Simulation summary

r2SCAN+rVV10 gives a surface Ga atom (bonded to 3 As, and to Co of the adsorbate; 0.3 Å below the adsorbate-free surface's top heavy atom) beside intact adsorbed CoCp(CO)2 on clean (110) surface of GaAs (coverage 0.74 per nm²) a smallest bonded Ga–As distance of 2.45 Å, a d_max(Ga–As) of 2.50 Å and a d(Ga–Co_ads) of 2.84 Å.
r2SCAN meta-GGA gives an O atom (bonded to 2 In and 2 Zn; 3.69 Å from the defect) at interstitial H (charge -1; as H on metal; nearest metals Ga at 1.7 Å, Zn at 1.8 Å, Zn at 2.3 Å, Ga at 2.4 Å and Ga at 3.5 Å) in amorphous In-Ga-Zn-O (In:Ga:Zn = 1:1:2) (remark: such values missed their lab check; a learned potential made the glass; usually not the lowest form at this charge) an electric quadrupole coupling constant C_Q of the O-17 nucleus of 1.88 MHz and a ηQ of 0.64.
rev-vdW-DF2 predicts that Pb single atom + V_S(top) + V_S(bottom), same column, in free-standing 1H-NbS₂ monolayer (remark: the same calculation in r2SCAN+rVV10 missed its lab check) has a transition-state energy relative to the isolated atom, for passage through the sheet of -1.58 eV, an ETS for penetration vs. bulk Pb of 1.57 eV and a saddle-point energy for permeation through the sheet, relative to an adatom on the pristine sheet of 2.56 eV.
PBEsol on HSE06 geometries predicts that Hᵢ-Si_Hf in ordered Hf₀.₅Zr₀.₅O₂ [#7] (polar orthorhombic phase, Hf and Zr in alternate (001) planes, charge 0, spin 1/2, about C1 symmetry) (remark: this charge is never the stable one) has a total hydrogen spin population of 0.21 electrons, a total hafnium spin population of 0.01 electrons, a total oxygen spin population of 0.37 electrons, a total silicon spin population of 0.36 electrons and a total zirconium spin population of 0.04 electrons.
DFT (PBEsol) predicts that a supported Mo_2 cluster on bare m-ZrO₂(-111) (lowest form found, unreacted with the surface) (remark: the same calculation in r2SCAN+rVV10 missed its lab check) has an E_form per atom (vs. bulk metal) of 3.31 eV and an Eb/n relative to isolated gas-phase atoms (positive = bound) of 3.80 eV.
PBEsol on HSE06 geometries gives Ir_Ge in argutite (germanium oxide) (charge +1, spin 1, about D2h symmetry, nucleus: Ge with 6 O at 1.85 to 1.92 Å, 2.94 Å from the atom with the most spin, mean of 2 alike) a CQ(⁷³Ge) of 19.6 MHz and a spin-up minus spin-down electron count in the atom's Voronoi cell of -0.002 electrons.
HSE06 hybrid DFT predicts that In migration by the interstitial mechanism in cubic Sc2O3 [Ia-3] (path: the lowest for long-range travel, charge +1) (remark: a rival form or path lies close; not checked against measurements) has a lowest principal value of the elastic dipole difference, saddle point minus orientation-averaged ground state (positive = expansive) of 7.1 eV, an intermediate principal value of the saddle-point elastic dipole tensor relative to the orientation-averaged ground state (positive = expansive) of 10.0 eV and a maximum eigenvalue of the elastic dipole difference P_saddle − ⟨Pgs⟩, with ⟨ ⟩ the average over orientations (positive = expansive) of 14.2 eV.
HSE06 ΔSCF predicts that a C atom (bonded to 4 Si at 1.86 to 1.92 Å; 2.4 Å from the defect's centre; 3.3 Å into the 4H-SiC from the interface at the C face (000-1) of 4H-SiC) at interstitial H (charge -1; 2.1 Å into the 4H-SiC from the interface at the C face (000-1) of 4H-SiC) in a stack of 4H-SiC substrate with its polar faces covered by nitrided SiO₂ (remark: atoms' shifts narrowly missed their lab check; one small model of the interface) has an EB(C 1s, with defect) − EB(C 1s, same atom without defect) of -0.72 eV.
HSE06 on r2SCAN geometries gives an O atom (bonded to 2 In and 2 Ga; 3.28 Å from the defect) at interstitial H (charge +1; as a hydroxyl; nearest metals Ga at 2.2 Å, Ga at 2.5 Å, In at 2.6 Å, Ga at 2.8 Å and Ga at 3.0 Å) in amorphous In-Ga oxide (In:Ga = 1:5) (remark: such values missed their lab check; a learned potential made the glass) an electric quadrupole coupling constant C_Q of the O-17 nucleus of -2.55 MHz.
PBEsol ΔSCF on r2SCAN geometries predicts that Ga_Al-Cl_O in corundum (aluminium oxide) (charge -1, atom: Al with 5 O at 1.80 to 2.01 Å and 1 Cl at 2.16 Å, 2.2 Å from the defect) (remark: such values missed their lab check, which had only other elements) has an Al 2p binding energy shift with respect to the pristine bulk of -0.62 eV.
r2SCAN+rVV10 predicts that an unsupported ultrathin film of rutile-phase SnO₂ (P42/mnm) consisting of 4 cation planes parallel to (110) (2×1 cell, with 1 × (O replaced by 2 F) on each face per 43 Å² cell) (remark: not checked against measurements) has an ECN of cation layer 1 from each surface, averaged over the two sides of 5.6 and an ECN of cation layer 2 from each surface, averaged over the two sides of 6.0.
r2SCAN+rVV10 gives a gain peak (mostly the antisymmetric deformation of CH3 bonded to C) in the infrared difference spectrum (after less before, reacting groups only, field normal to the surface, 20 cm-1 line width) of the step AlMe2(OiPr) → AlMe(OiPr)* + Me* on clean (0001) surface of ruthenium (1.0 nm² cell) (remark: not checked against measurements; the product may have lower forms) an infrared intensity per cell of a single line as high as the gain peak of 2.1 km/mol.
LAK on r2SCAN geometries gives an O atom (bonded to 1 In and 2 Ga at 1.81 to 2.09 Å) in amorphous In-Ga-Zn oxide (In:Ga:Zn = 1:4:1) (defect-free, quenched sample 5) (remark: such values missed their lab check; a learned potential made the glass) an electric quadrupole coupling constant C_Q of the O-17 nucleus of 4.76 MHz.
HSE06 on r2SCAN+rVV10 geometries predicts that polar orthorhombic (Pca21) Hf0.5Zr0.5O2 with Ca on 6.25% of the cation sites and compensating vacancies on 3.12% of the O sites ((111) film at 0% biaxial strain, one quasi-random Hf15Zr15Ca2O62 cell, uniform polarization reversal through the tetragonal structure) (remark: the tetragonal structure is distorted) has a computed band gap Eg (at the transition state) of 5.3 eV.
rev-vdW-DF2 predicts that SiCl4 adsorbed on Ni/Si-terminated NiSi(111) precovered with 7.8 Ni per nm² (1.16 nm² cell) has a net atoms-in-molecules (AIM) charge of the adsorbate of -0.02 e, a change in surface work function after adsorption of -0.64 eV and a highest harmonic vibrational frequency of the adsorbate of 601 cm^-1.
binary-encounter-Bethe (BEB) theory on Hartree-Fock orbitals with an ωB97M-V threshold predicts that gaseous HOI (name: hypoiodous acid) (remark: this method missed its lab check) has a total electron ionization (EI) cross-section maximum of 6.73 Å².
r2SCAN meta-GGA predicts that Ag_Zr in PZT 50/50 [#160] has a minimum Ag–O interatomic distance in charge state -2 of 2.12 Å, an Ag displacement from the ideal lattice site, charge state -2 of 0.13 Å, a minimum Ag–O interatomic distance in charge state -3 of 2.13 Å and an Ag displacement from the ideal lattice site, charge state -3 of 0.46 Å.
CCSD(T)//ωB97X-D3(BJ) predicts that the gas-phase reaction WO₂Cl₂ + CH₃C(O)OH → WO₂(CH₃C(O)O)Cl + HCl (remark: the same calculation in ωB97M-V missed its lab check on transition metals' reaction enthalpies) has a ΔrH(298 K) of -8.3 kJ mol⁻¹.
LAK on r2SCAN geometries predicts that an In atom (with a share of the trapped electrons; neighbours O at 2.10, 2.16, 2.21, 2.32 and 2.43 Å; nearest metal In at 2.93 Å; 2.58 Å from the defect) at interstitial H (charge -1; as a hydroxyl; nearest metals Ga at 2.5 Å, In at 2.6 Å, In at 2.6 Å, Ga at 2.6 Å and In at 3.1 Å) in amorphous In-Ga-Zn-O (In:Ga:Zn = 3:1:1) (remark: such values missed their lab check, which had only other elements; a learned potential made the glass; metals trap two of the electrons, and in HSE06 such forms are almost never as stable as charge +1) has a ¹¹⁵In NMR quadrupolar coupling parameter C_Q of 250 MHz and a ηQ of 0.56.
HSE06 hybrid DFT predicts that a Si vacancy near the relaxed Si₀.₂₅Ge₀.₇₅(001)/SiO₂ interface (8.0 Å into the Si0.25Ge0.75 from interface 1, at a site bonded to 3 Ge + 1 Si, Fermi level at the VBM of Si0.25Ge0.75, against Si) (remark: one site in one model; includes a wider rearrangement of the stack; the carrier is trapped on other atoms nearby; not converged with the cell's size; not checked against measurements) has a formation energy (q = +1) of 3.41 eV.
rev-vdW-DF2 gives Mo at the coincidence interface of Ru(0001) with two sheets of graphene (one solute atom per 0.82 nm², matched at 13:16 surface cells, rotated by 13.9°, graphene strained by -1% and -1%) (remark: the same calculation in r2SCAN missed its lab check; an idealized interface, with no sites tried inside the graphene) a Rice–Wang ΔW_sep per solute atom (solute on the graphene fracture surface, < 0 if embrittling) of 6.94 eV.
r2SCAN meta-GGA predicts that an extra Br atom in amorphous TiSi (in one cell, at the most stable site, with nearby atoms Ti 2.49, Ti 2.51, Ti 2.55, Ti 2.60, Ti 2.68 Å away) (remark: a most stable site has a host atom moved to another place, and a lower one may have been missed; a learned potential made the glass) has an atoms-in-molecules (AIM) net charge on the Br atom of -0.84 e, an approximate partial molar volume of bromine (per atom) of 21.7 Å³ and a maximum host-atom displacement d_max (found for silicon) of 1.98 Å.
transition-state theory on HSE06//r2SCAN+rVV10 with r2SCAN+rVV10's prefactor gives a lone In atom adsorbed on H-covered Ge(100)-2×1 (two H per dimer, one on each Ge atom) (remark: the same calculation in r2SCAN+rVV10 missed its lab check on barriers; may depend on the cell and k-mesh) a surface-diffusion hop rate per path, second-lowest-barrier direction, 25 °C of 1.9e+08 s⁻¹, a surface-diffusion hop rate per path, second-lowest-barrier direction, 100 °C of 1e+09 s⁻¹, a surface-diffusion hop rate per path, second-lowest-barrier direction, 250 °C of 6.8e+09 s⁻¹ and a surface-diffusion hop rate per path, second-lowest-barrier direction, 400 °C of 2e+10 s⁻¹.
r2SCAN meta-GGA gives an O atom (neighbours Zn at 2.03 Å (which has 4 O), In at 2.18 Å (4 O), In at 2.42 Å (5 O), In at 2.42 Å (6 O); 2.07 Å from the defect) at an O vacancy (charge +2; the missing O was bonded to 1 In and 2 Zn; nearest metals Zn at 2.0 Å, Zn at 2.1 Å, In at 2.2 Å, Zn at 3.4 Å and Zn at 3.6 Å) in amorphous indium-zinc oxide (1:1 In:Zn) (remark: not checked against measurements; a learned potential made the glass; without the cell's charged background, about 0.2 eV higher per unit of positive charge; with the core hole its sign may differ) an initial-state O 1s core-level binding energy shift relative to the O average in the defect-free film of 0.56 eV and an initial-state contribution to the O 1s binding energy shift, referenced to the same atom with no defect present of 0.91 eV.
rev-vdW-DF2 gives the NH₃ adlayer on the Al-terminated NiAl(100) surface (1.0 nm² cell) a φ (coverage 4.0 nm⁻²) of 2.56 eV, a mean net charge per adsorbate from Bader analysis, coverage 4.0 per nm² of -0.19 e, a φ (coverage 5.0 nm⁻²) of 2.46 eV, a mean net charge per adsorbate from Bader analysis, coverage 5.0 per nm² of -0.22 e, a φ (coverage 6.0 nm⁻²) of 2.38 eV and a mean net charge per adsorbate from Bader analysis, coverage 6.0 per nm² of -0.25 e.
r2SCAN+rVV10 predicts that the band of the O-H stretch of OH bonded to Si (one mode per cell) at the reacting site after the step O-H* + RuCpEt(CO)2 → O-Ru(C5H5)(CO)2* + C2H6 on α-cristobalite SiO₂(101) with a single-silanol density of 4.9 nm⁻² (1.6 nm² cell) (remark: the product may have lower forms) has a mean length of the bonds involved in the stretch of 0.963 Å and a Cartesian force constant of the bonded pair projected onto the bond axis of 49.2 eV/Å².
binary-encounter-Bethe (BEB) theory on G0W0 levels//ωB97X-D3(BJ) gives gaseous VHEt3 (name: triethylhydridovanadium) (remark: not checked against measurements) a 8 eV total electron ionisation (EI) cross-section of 0.00692 Å², a 10 eV total electron ionisation (EI) cross-section of 0.332 Å², a 12 eV total electron ionisation (EI) cross-section of 1.34 Å², a 15 eV total electron ionisation (EI) cross-section of 3.88 Å², a 20 eV total electron ionisation (EI) cross-section of 9.34 Å² and a 30 eV total electron ionisation (EI) cross-section of 17.0 Å².
HSE06 ΔSCF on r2SCAN+rVV10 geometries predicts that a Si atom (in H6NSi2; bonded to 3 H and N; one of 2 alike) of reacted trisilylamine (split into SiH3 (on Ge) and H6NSi2 (on Si)) on bare Si₀.₅Ge₀.₅(100) in the p(2×2) buckled-dimer reconstruction (coverage 0.82 per nm²) (remark: its lab check passed, but had no case like this; one random arrangement of the alloy; other products may be lower) has a BE(Si 2p3/2) relative to E_vac of the surface prior to adsorption (single-line experimental calibration) of 105.67 eV and an EB(Si 2p3/2) − EB(substrate Si 2p3/2) of 1.44 eV.
r2SCAN+rVV10//rev-vdW-DF2 predicts that the transfer of one hydrogen atom from (CH₃)₂NNH₂* to the surface, leaving CH₃N(CH₂)NH₂*, on Rh(111) initially covered with 1.9 EtCp groups/nm² (1.57 nm² cell) (remark: the same calculation in rev-vdW-DF2 missed its lab check on clean surfaces' barriers; the slab's lower magnetic state isn't used) has an activation barrier relative to the adsorbed reactant of 0.73 eV.
LC-ωPBE-D3(BJ)/SMD//B3LYP-D4 with no outer waters predicts that the aqueous conversion of [WO3(C2H4NO2)(C2H5NO2)]⁻ (distorted octahedral, singlet, ligand bound by 1 amine N and 2 carboxyl O, protonated at amine N) to [WO2(C2H4NO2)(C2H5NO2)(OH)2]⁻ (octahedral, singlet, ligand bound by 1 amine N and 1 carboxyl O, protonated at amine N) (balanced by liquid water; ligand, in any protonation state: glycinate) (remark: not checked against measurements) has a standard Gibbs energy change at 25 °C of 20.2 kJ mol⁻¹.
HSE06 hybrid DFT gives F on O's site next to Nb on Hf's site in monoclinic HfO2 [P21/c] (charge +1, spin 1/2, on the O site with 3 Hf at a mean 2.08 Å, about C1 symmetry, nucleus: Nb with 6 O at 1.99 to 2.21 Å and 1 F at 2.22 Å, part of the defect and with the most spin) a spin-up minus spin-down electron count in the atom's Voronoi cell of 0.788 electrons, a s contribution to the site's PAW-sphere spin magnetisation of 0.005 electrons, an atomic p spin population ρp (PAW sphere) of 0.007 electrons and an integrated d spin density inside the atomic PAW sphere of 0.772 electrons.
optB86b-vdW on r2SCAN geometries predicts that La dissolved in molybdenum disilicide [#139] (rich limits set by the pure elements or spontaneous vacancies, ignoring other compounds) (remark: the same calculation in r2SCAN missed its lab check; may not be converged with the cell's size; this route is in doubt) has an activation energy for Si-vacancy-mediated diffusion at equilibrium under Mo-rich conditions, referenced to the most stable site of 1.14 eV and an equilibrium activation energy Q for diffusion via Si vacancies in the Si-rich limit, measured from its lowest-energy site of 1.82 eV.